Computed values

InHS [P-1]; PET-OMAD-S+D3(BJ) (machine-learned potential) (remark: doubtful: it relaxed to a cell whose proportions differ from the given one's by over 8%); volume 20.0 Å³/atom
Pt5Cd [Cmmm, #65]; r²SCAN; formation energy -0.16 eV/atom